First-principles data

compound  space group  system  theory  result
Si4GeSSe9  Cm, monoclinic  -  AK13  electron effective mass 0.78 mₑ
BaYCu2Ga2  P-3m1, trigonal  uniaxial strain ∥ [1-100]: +2.4%  vdW-DF3-opt2  N(E) within ~0.2 eV of EF 0.701 states/eV per atom